Simulation summary

Formula, Symmetry, Case, Theory, Remark, Result
NbIr2, I41/amd, "(101) surface, 7.7 Å film", DFT-PBEsol, -, surface formation energy 3.3 J/m2
wurtzite AsGa, -, "Ga-site Ti (Ti_Ga), site fraction 1/24", PBEsol+DMFT, -, maximum long-time d-shell magnetic moment in the paramagnetic phase 1.035 μ_B; maximum equal-time d-shell moment 1.665 μ_B
Rb2NaMnH6, P-3m1, "neutral Mn vacancy, 60-atom cell", hybrid DFT (HSE06), "doubtful: differences from other cells or methods may come from unequal k-meshes, smearings or other settings", max. atomic spin moment ms 2.677 μ_B
D019 Co3Mo, -, "Co-site W (W_Co), site fraction 1/18", PBEsol+DMFT, -, maximum long-time d-shell magnetic moment in the paramagnetic phase 0.305 μ_B; maximum equal-time d-shell moment 1.775 μ_B